Simulation summary

We ran r²SCAN on CaMgGa (P-62m) and found that its states at the Fermi level per eV per atom of its element (Ca 3d) is 0.50, its states at the Fermi level per eV per atom of its element (Ga 4s) is 0.017 and its states at the Fermi level per eV per atom of its element (Ga 4p) is 1.16.
When DyNi4Si (Cmmm) is calculated with r²SCAN, the states at the Fermi level per eV per atom of its element (Dy 5d) is 0.43, the states at the Fermi level per eV per atom of its element (Ni 3d) is 0.54 and the states at the Fermi level per eV per atom of its element (Si 3p) is 0.36.
When the Sc-Zr-In-Ga compound ScZrInGa (P4mm) is calculated with r²SCAN, the states at the Fermi level per eV per atom of its element (Sc 3d) is 1.06, the states at the Fermi level per eV per atom of its element (Zr 4d) is 1.07, the states at the Fermi level per eV per atom of its element (In 5s) is 0.029, the states at the Fermi level per eV per atom of its element (In 5p) is 0.24, the states at the Fermi level per eV per atom of its element (Ga 4s) is 0.034 and the states at the Fermi level per eV per atom of its element (Ga 4p) is 0.21.
We ran r²SCAN on the Hf-Ta-Cr compound HfTaCr (Imma) and found that its states at the Fermi level per eV per atom of its element (Hf 5d) is 1.07, its states at the Fermi level per eV per atom of its element (Ta 5d) is 0.83 and its states at the Fermi level per eV per atom of its element (Cr 3d) is 0.94.
We ran r²SCAN on the Sc-Mg-Zr compound Sc$_{3}$Mg$_{12}$Zr (P4/mmm) and found that its states at the Fermi level per eV per atom of its element (Sc 3d) is 1.67 and its states at the Fermi level per eV per atom of its element (Zr 4d) is 1.42.
When the La-Pd-Ga compound LaPd$_{3}$Ga (Imma) is calculated with r²SCAN, the states at the Fermi level per eV per atom of its element (La 5d) is 0.48, the states at the Fermi level per eV per atom of its element (La 4f) is 0.066, the states at the Fermi level per eV per atom of its element (Pd 4d) is 0.17, the states at the Fermi level per eV per atom of its element (Ga 4s) is 0.034 and the states at the Fermi level per eV per atom of its element (Ga 4p) is 0.63.
When TlCrBr3 (Pm-3m) is calculated with r2SCAN+U+rVV10, the states at the Fermi level per eV per atom of its element (Tl 6s) is 0.00, the states at the Fermi level per eV per atom of its element (Tl 6p) is 0.004, the states at the Fermi level per eV per atom of its element (Cr 3d) is 0.53 and the states at the Fermi level per eV per atom of its element (Br 4p) is 0.059.
We ran r²SCAN on La$_{2}$Cu$_{3}$AgAs$_{4}$ (lanthanum copper silver arsenide) (P$\bar{4}$m2) and found that its states at the Fermi level per eV per atom of its element (La 5d) is 0.11, its states at the Fermi level per eV per atom of its element (La 4f) is 0.071, its states at the Fermi level per eV per atom of its element (Cu 3d) is 0.053, its states at the Fermi level per eV per atom of its element (Ag 4d) is 0.009, its states at the Fermi level per eV per atom of its element (As 4s) is 0.014 and its states at the Fermi level per eV per atom of its element (As 4p) is 0.16.
We ran r²SCAN on the La-Au-Zn compound LaAuZn$_{2}$ (Amm2) and found that its states at the Fermi level per eV per atom of its element (La 5d) is 1.05, its states at the Fermi level per eV per atom of its element (La 4f) is 0.12, its states at the Fermi level per eV per atom of its element (Au 5d) is 0.066 and its states at the Fermi level per eV per atom of its element (Zn 3d) is 0.008.
We ran r2SCAN+rVV10 on La4ReBr5 (C2/m) and found that its states at the Fermi level per eV per atom of its element (La 5d) is 0.81, its states at the Fermi level per eV per atom of its element (La 4f) is 0.079, its states at the Fermi level per eV per atom of its element (Re 5d) is 0.29 and its states at the Fermi level per eV per atom of its element (Br 4p) is 0.054.
When the Mg-Zn-Ga compound Mg$_{3}$Zn$_{8}$Ga (R3m) is calculated with r²SCAN, the states at the Fermi level per eV per atom of its element (Zn 3d) is 0.008, the states at the Fermi level per eV per atom of its element (Ga 4s) is 0.12 and the states at the Fermi level per eV per atom of its element (Ga 4p) is 0.29.
We ran r²SCAN on the La-Au-Zn compound La$_{2}$Au$_{6}$Zn (P$\bar{3}$m1) and found that its states at the Fermi level per eV per atom of its element (La 5d) is 0.76, its states at the Fermi level per eV per atom of its element (La 4f) is 0.10, its states at the Fermi level per eV per atom of its element (Au 5d) is 0.058 and its states at the Fermi level per eV per atom of its element (Zn 3d) is 0.007.
We ran r²SCAN on the Y-Zn compound Y$_{2}$Zn$_{3}$ (Fdd2) and found that its states at the Fermi level per eV per atom of its element (Y 4d) is 1.46 and its states at the Fermi level per eV per atom of its element (Zn 3d) is 0.014.
We ran r²SCAN on ScFe2In (Pmma) and found that its states at the Fermi level per eV per atom of its element (Sc 3d) is 0.77, its states at the Fermi level per eV per atom of its element (Fe 3d) is 0.53, its states at the Fermi level per eV per atom of its element (In 5s) is 0.036 and its states at the Fermi level per eV per atom of its element (In 5p) is 0.33.
When the Ca-Rh-Cu compound Ca$_{3}$RhCu (Pmmn) is calculated with r²SCAN, the states at the Fermi level per eV per atom of its element (Ca 3d) is 0.29, the states at the Fermi level per eV per atom of its element (Rh 4d) is 0.30 and the states at the Fermi level per eV per atom of its element (Cu 3d) is 0.080.
We ran r²SCAN on BaRhP (barium rhodium phosphide) (Cmce) and found that its states at the Fermi level per eV per atom of its element (Ba 5d) is 0.64, its states at the Fermi level per eV per atom of its element (Rh 4d) is 0.97 and its states at the Fermi level per eV per atom of its element (P 3p) is 0.61.